DFT results

Q: What does rev-vdW-DF2//r2SCAN+rVV10 give for the reaction O-H* + MoO2Cl2 → O-MoO2Cl* + HCl at a full inhibitor layer of butylphosphonic acid (bound by BuPO3H2 + OH* → PC4H10O3* + H2O; 0.7 per nm²) on methylated a-SiO₂ (SiOCH model) with 2.8 Si-CH₃ and 1.4 OH per nm² (1.45 nm² periodic slab model) (remark: not checked against measurements; an unconfirmed saddle; one patch of a glass that a learned potential made; the slab may have a lower form)?
A: The E_TS relative to the separated reactants is 0.69 eV and the E_a from the adsorbed state is 1.54 eV.

Q: What does optB88-vdW//r2SCAN+rVV10 give for the reaction CoCp(CO)2 → Co(C5H5)(CO)* + CO* (CoCp(CO)2 = dicarbonyl(cyclopentadienyl)cobalt) at a full inhibitor layer of (dimethylamino)trimethylsilane (bound by SiMe3(NMe2) → SiC5H14N* + ½ H2; 1.9 per nm²), less one molecule per cell, on Ru (0001), bare (1.57 nm² periodic slab model) (remark: not checked against measurements)?
A: The E_TS relative to the separated reactants is -2.96 eV.

Task: estimate the ωB97M-V//r2SCAN+rVV10 result for the reaction N-H* + SiH2I2 → N-SiH2I* + HI on amorphous Si₃N₄ with surface densities of 4.3 NH₂ and 4.3 NH per nm² (1.16 nm² periodic slab model) (remark: r2SCAN+rVV10 missed its lab check on barriers; its edge-sharing tetrahedra may be unusually reactive; one patch of a glass that a learned potential made; the slab has a lower form).
Answer: E_TS relative to the separated reactants -0.63 eV